With r2SCAN, we obtain for Gd on Ga's site in wurtzite GaN in P63mc a shortest Gd–N bond length, q = 0 of 2.19 Å and a Gd displacement from the ideal lattice site, charge state 0 of 0.03 Å.